Computed values

Formula; Symmetry; Functional; Shear modulus (VRH average) [GPa]; Modulus of elasticity (Hill average) [GPa]; c11 [GPa]; c12 [GPa]; c13 [GPa]; c33 [GPa]
ScNaInHg; P4/nmm, #129; PET-OMat-S (machine-learned potential); 21.18; 54.97; 80.27; 16.36; 39.60; 56.21